First-principles data

| Crystal | Case | Functional | Remark | Result |
|---|---|---|---|---|
| BAs(110) contacted by TiNi2Ga | - | r²SCAN with HSE06 band edges | this method failed its lab check | n-type Schottky barrier 1.59 eV; p-type Schottky barrier 0.17 eV |
| Pm-3m ScPt(110) on Cmcm Ta3N5(001) | - | r²SCAN+rVV10 | - | closest atomic contact across the interface 2.09 Å; dipole potential step across the interface 0.37 eV |
| N-terminated diamond(001) contacted by Hf2Pd | - | r²SCAN with HSE06 band edges | this method failed its lab check | n-type Schottky barrier 3.72 eV; p-type Schottky barrier 1.57 eV |
| SrNbO3(101) on top of TiAl3(001) | - | r²SCAN+rVV10 | - | interfacial work of separation 2.60 J/m2; closest atomic contact across the interface 1.97 Å; contact potential difference -2.30 eV |
| Fm-3m CsF(100) on I-42d MgGeP2(001) | - | r²SCAN+rVV10 | - | interfacial work of separation 0.75 J/m2; closest atomic contact across the interface 1.91 Å; dipole potential step across the interface -3.11 eV |
| Pm-3m NiAl(110) on Fm-3m Mg2Sn(111) | - | r²SCAN+rVV10 with HSE06 band edges | this method failed a lab check: a barrier's change between two metals on one substrate | n-type Schottky barrier -0.13 eV; p-type Schottky barrier 0.17 eV |
| I4/mmm TiAl3(101) on I-42m Zr3GeO8(101) | - | r²SCAN+rVV10 with HSE06 band edges | this method failed a lab check: a barrier's change between two metals on one substrate | n-type Schottky barrier 1.09 eV; p-type Schottky barrier 4.62 eV |
| Ho(0001) on top of ZrSe2(0001) | - | r²SCAN+rVV10 | - | closest atomic contact across the interface 2.70 Å; dipole potential step across the interface -1.93 eV |
| In0.0625Al0.9375As0.5P0.5/In0.5625Ga0.4375As0.1875P0.8125 on Al0.75Ga0.25As(110) | - | HSE06 + spin-orbit coupling | - | conduction band offset ΔEc (positive if lower in In0.0625Al0.9375As0.5P0.5) -0.017 eV; valence band offset ΔEv (positive if lower in In0.5625Ga0.4375As0.1875P0.8125) -0.403 eV; theoretical bandgap of In0.0625Al0.9375As0.5P0.5 2.018 eV; theoretical bandgap of In0.5625Ga0.4375As0.1875P0.8125 1.597 eV |
| O-terminated diamond(001) contacted by ErPt2 | - | r²SCAN with HSE06 band edges | this method failed its lab check; 4f levels left out | n-type Schottky barrier 4.21 eV; p-type Schottky barrier 1.09 eV |
| Ta(110) on HfO2(111) (baddeleyite structure) | - | r²SCAN+rVV10 with HSE06 band edges | - | n-type Schottky barrier 1.51 eV |
| Au(001) on TiO2-ended SrTiO3(001) (cubic perovskite structure) | - | r²SCAN+rVV10 | this method failed a lab check: a work of adhesion's change between two substrates | interfacial work of separation 0.92 J/m2; adhesion energy Wad (capped at twice the metal's surface energy) 0.92 J/m2; Young's contact angle 110 degrees |
| Co(0001)/HfSi(210) stack | - | r²SCAN+rVV10 | this method failed its lab check | interfacial work of separation 3.59 J/m2; adhesion energy Wad (capped at twice the metal's surface energy) 3.59 J/m2; Young's contact angle 66 degrees |
| β-Ga2O3(001) contacted by ErSb | - | r2SCAN | - | interfacial energy γ -2.85 J/m2 |
| Ba2PbO4(001) on top of BeO(10-10) | - | r²SCAN+rVV10 | - | interfacial work of separation 1.47 J/m2; closest atomic contact across the interface 1.66 Å; dipole potential step across the interface -2.78 eV |
| C in place of Si at the interface of C54-TiSi2(010) on Si(001) | 1.35×10¹⁴ per cm² | r2SCAN | another sort of site lies lower; the contact is strongly strained; an idealized interface; this method failed its lab check | segregation energy from bulk Si -1.01 eV; segregation energy E_seg referenced to C54-TiSi2 bulk (negative = favors interface) -2.82 eV; difference in impurity formation energy, bulk C54-TiSi2 minus bulk Si 1.82 eV |